RhIr5Si4 (space group C2/m, no. 12) | r²SCAN+SOC | density of states within about 0.4 eV of the Fermi level: 0.212 states/eV per atom